Simulation summary

With PBEsol, we obtain for Ru₃NiGeSi [#31] a mean separation ⟨d⟩ between ruthenium and its 13 closest neighbors of 2.687 Å.